| Compound | Space group | System | Method | Result |
|---|---|---|---|---|
| La₇Pd₃(0001) | P6₃mc | top layer La, then 3 La and, on the other side, top layer 3 Pd, then 3 La | r²SCAN | mean surface excess energy per unit area 0.89 J m-2; mean direction-averaged surface stress (tensile positive) 0.0 N/m |
| Mg₃Se₂S(001) | Cc | top layer 2 Mg, then Se₂S and, on the other side, top layer Mg, then Se₂S | r2SCAN+rVV10 | mean surface excess energy per unit area 1.01 J m-2; mean direction-averaged surface stress (tensile positive) 0.1 N/m |
| Ho3Mn3Ga2Si | P-62m | (10-10) surface, ending in half a plane of Ho over Ho, Ga and Mn and, on the other side, ending in half a plane of Ho over Ga and Mn | r²SCAN | mean surface excess energy per unit area 1.67 J m-2; mean direction-averaged surface stress (tensile positive) 1.2 N/m |
| Y₂BiO₂(001) | I4/mmm | top layer Y, then 2 O and, on the other side, top layer Bi, then Y | r²SCAN | mean surface excess energy per unit area 1.31 J m-2; mean direction-averaged surface stress (tensile positive) -0.3 N/m |
| Hf₃Mn₂Ga₆(010) | Pmmn | top layer Ga, then Hf and, on the other side, top layer HfGa₄, then Ga | r²SCAN | mean surface excess energy per unit area 1.65 J m-2; mean direction-averaged surface stress (tensile positive) 2.2 N/m |
| CaLaSn(101) | I4/mmm | top layer Ca, then La and, on the other side, top layer La, then Sn | r²SCAN | mean surface excess energy per unit area 0.92 J m-2; mean direction-averaged surface stress (tensile positive) 0.5 N/m |
| Mg₄Rh₇P₆(100) | Im-3m | top layer Mg₄Rh₂, then P and, on the other side, top layer P, then Rh₅P₄ | r²SCAN | mean surface excess energy per unit area 1.57 J m-2; mean direction-averaged surface stress (tensile positive) 2.2 N/m |
| LaRhSi₃(101) | I4mm | top layer half a plane of La, then Si | r²SCAN | mean surface excess energy per unit area 1.39 J m-2; mean direction-averaged surface stress (tensile positive) 1.9 N/m |
| ZrNi₂Al₅(001) | I4/mmm | top layer ZrAl, then 2 Al and, on the other side, top layer 2 Al, then Ni | r²SCAN | mean surface excess energy per unit area 2.00 J m-2; mean direction-averaged surface stress (tensile positive) 0.2 N/m |
| CaCuRhO₄(011) | Imma | top layer O, then 2 O and, on the other side, top layer O, then Cu₂Rh | r²SCAN | mean surface excess energy per unit area 1.49 J m-2; mean direction-averaged surface stress (tensile positive) -0.2 N/m |
| Tm₂Au₂In(110) | P4/mbm | top layer 2 In, then Tm and, on the other side, top layer Tm, then Au | r²SCAN | mean surface excess energy per unit area 1.33 J m-2; mean direction-averaged surface stress (tensile positive) 0.8 N/m |
| sudburyite (PdSb) | - | (10-11) surface, top layer Sb, then Pd and, on the other side, top layer Pd, then Sb | r²SCAN | mean surface excess energy per unit area 0.83 J m-2; mean direction-averaged surface stress (tensile positive) 0.5 N/m |
| Nb₅Bi(130) | Cmmm | top layer Nb, then Nb and Nb₂Bi and, on the other side, top layer Nb, then Nb₂Bi | r²SCAN | mean surface excess energy per unit area 1.82 J m-2; mean direction-averaged surface stress (tensile positive) 3.0 N/m |
| V4Co5Sb5 | I-4 | (110) surface, ending in half a plane of Sb over Co | r²SCAN | mean surface excess energy per unit area 1.74 J m-2; ESS − EV (filled surface states) 0.28 eV; surface LUMO depth below the bulk conduction band minimum 0.35 eV; mean direction-averaged surface stress (tensile positive) 1.5 N/m |
| filled skutterudite PrFe₄Sb₁₂(111) | - | top layer PrSb₃ (out of PrSb₆), then 3 Sb, 3 Fe (out of 4 Fe) and 3 Sb and, on the other side, top layer Fe (out of 4 Fe), then 3 Sb (out of PrSb₆) and 3 Sb | r²SCAN | mean surface excess energy per unit area 0.87 J m-2; mean direction-averaged surface stress (tensile positive) 0.1 N/m |
| Zr₆CO(10-11) | P-31c | top layer Zr, then Zr, Zr and Zr and, on the other side, top layer Zr, then O | r²SCAN | mean surface excess energy per unit area 1.91 J m-2; mean direction-averaged surface stress (tensile positive) 1.6 N/m |
| CuMnCrO4 | Imma | (110) surface, ending in MnCrO2 over 2 O and, on the other side, ending in Cu over 2 O | r²SCAN | mean surface excess energy per unit area 1.20 J m-2; mean direction-averaged surface stress (tensile positive) -0.8 N/m |
| CaIrSi₃(001) | I4mm | top layer half a plane of Ca, then Si and, on the other side, top layer half a plane of Ca, then Ir | r²SCAN | mean surface excess energy per unit area 1.56 J m-2; mean direction-averaged surface stress (tensile positive) 1.0 N/m |
| Pr₁₁Ni₄In₉(110) | Cmmm | top layer Pr, then PrIn and, on the other side, top layer PrIn, then PrIn and In | r²SCAN | mean surface excess energy per unit area 0.93 J m-2; mean direction-averaged surface stress (tensile positive) 0.8 N/m |
| Ni₂Zn₃Ge(100) | Fd-3m | top layer 4 Zn, then Zn and, on the other side, top layer Zn, then 2 Ni | r²SCAN | mean surface excess energy per unit area 1.25 J m-2; mean direction-averaged surface stress (tensile positive) 1.3 N/m |
| UCoGa5 | P4/mmm | (100) surface, ending in UCoGa2 over 3 Ga and, on the other side, ending in 3 Ga over UCoGa2 | r²SCAN | mean surface excess energy per unit area 1.46 J m-2; mean direction-averaged surface stress (tensile positive) 1.2 N/m |
| Ta₂CoAl₃(01-12) | R-3m | top layer Ta, then CoAl and, on the other side, top layer 2 Al, then Ta | r²SCAN | mean surface excess energy per unit area 2.63 J m-2; mean direction-averaged surface stress (tensile positive) 3.2 N/m |
| MgRu₂Ga₂(210) | P4/mbm | top layer Mg, then Ga and, on the other side, top layer Ga, then Ga and Ru | r²SCAN | mean surface excess energy per unit area 1.71 J m-2; mean direction-averaged surface stress (tensile positive) 2.3 N/m |
| ferroelectric LiNbO₃(10-11) | R3c | top layer half a plane of O, then O and Nb and, on the other side, top layer half a plane of O, then Li | r²SCAN | mean surface excess energy per unit area 1.38 J m-2; mean direction-averaged surface stress (tensile positive) -1.0 N/m |
| Zr₁₀Ga₆N(0001) | P-31m | top layer 2 Zr, then 3 Ga and, on the other side, top layer 3 Ga, then 3 Zr | r²SCAN | mean surface excess energy per unit area 1.73 J m-2; mean direction-averaged surface stress (tensile positive) 1.0 N/m |
| Mg₂CdTeSe₂(100) | Cmc2₁ | top layer CdTe, then MgSe and, on the other side, top layer MgSe, then MgSe | r2SCAN+rVV10 | mean surface excess energy per unit area 0.44 J m-2; mean direction-averaged surface stress (tensile positive) 0.4 N/m |
| RuPdAl₂(001) | P4/mmm | top layer Al, then Ru and, on the other side, top layer Pd, then Al | r²SCAN | mean surface excess energy per unit area 2.02 J m-2; mean direction-averaged surface stress (tensile positive) 1.0 N/m |
| ScMgGa₂(001) | P4/mmm | top layer ScMg, then 2 Ga and, on the other side, top layer 2 Ga, then ScMg | r²SCAN | mean surface excess energy per unit area 1.66 J m-2; mean direction-averaged surface stress (tensile positive) 0.0 N/m |
| MnNi₄(101) | I4/m | top layer Mn, then Ni and, on the other side, top layer Ni, then Ni and Ni | r²SCAN | mean surface excess energy per unit area 2.40 J m-2; mean direction-averaged surface stress (tensile positive) 2.3 N/m |
| Zr₂CuZn₃(001) | Pmm2 | top layer Zn, then Zr and Zn and, on the other side, top layer Zn, then Zr and Cu | r²SCAN | mean surface excess energy per unit area 1.83 J m-2; mean direction-averaged surface stress (tensile positive) 2.7 N/m |
| Cu₂HfIn(111) | Fm-3m | top layer Cu, then Hf and, on the other side, top layer In, then Cu | r²SCAN | mean surface excess energy per unit area 1.69 J m-2; mean direction-averaged surface stress (tensile positive) 2.7 N/m |
| Ag3Sn | Imm2 | (011) surface, ending in Ag over Ag and Sn and, on the other side, ending in Ag over Sn | r²SCAN | mean surface excess energy per unit area 0.76 J m-2; mean direction-averaged surface stress (tensile positive) 0.9 N/m |